Computed values

## hydroxylated hexagonal La2O3(0001) with a surface OH concentration of 10.0 × 10¹⁴ cm⁻², I atom (bonded to 2 La of the surface; accepting 2 H bonds from O) of reacted SiH2I2 (split into H2ISi (on O) and I (on La)), surface coverage 0.83 nm⁻²
r²SCAN ΔSCF on r²SCAN+rVV10 geometries results
remark: not checked against measurements; one of several forms of this termination; the surface is metastable, as it has a lower form; other products may be lower; a little less sure, as it converged slowly
I 3d5/2 core-level shift (CLS) from the line of I bound to Si in gas-phase SiH2I2: -4.12 eV
final-state component ΔE_final of the I 3d5/2 shift from I bonded to Si in SiH2I2 gas: -1.28 eV

## clean monoclinic HfO2(-111) surface, I atom (bonded to Hf, and to Hf of the surface; I-Hf 2.93 Å, I-surface Hf 3.18 Å) of intact adsorbed HfI4, surface coverage 0.76 nm⁻²
r²SCAN ΔSCF on r²SCAN+rVV10 geometries results
remark: not checked against measurements
I 3d5/2 core-level shift (CLS) from the line of I bound to Hf in gas-phase HfI4: -2.11 eV
initial-state contribution to the iodine 3d5/2 chemical shift from iodine bonded to hafnium in HfI4 vapour: -1.07 eV
final-state component ΔE_final of the I 3d5/2 shift from I bonded to Hf in HfI4 gas: -1.04 eV

## bare InP(110), I atom (in H2ISi; bonded to Si, and to In of the surface) of reacted SiH2I2 (split into H2ISi (on In and P) and I (on In)), coverage 0.68 per nm²
r²SCAN ΔSCF on r²SCAN+rVV10 geometries results
remark: not checked against measurements; other products may be lower
I 3d5/2 core-level shift (CLS) from the line of I bound to Si in gas-phase SiH2I2: -1.15 eV
initial-state contribution to the iodine 3d5/2 chemical shift from iodine bonded to silicon in SiH2I2 vapour: 0.72 eV
final-state component ΔE_final of the I 3d5/2 shift from I bonded to Si in SiH2I2 gas: -1.87 eV

## bare, unpassivated (100) TiN, I atom (bonded to Ti of the surface) of reacted SiI4 (split into I3Si (on Ti) and I (on Ti)), surface coverage 0.86 nm⁻²
PBEsol ΔSCF on r²SCAN+rVV10 geometries results
remark: not checked against measurements; other products may be lower
I 3d5/2 binding energy shift relative to I bonded to Si in gas-phase SiI4 (work function of the adsorbate-free surface added): -4.69 eV